Ba2AuP (Fm-3m) was studied in WC, where its harmonic mean of the directional hole effective masses equals 0.234 m0.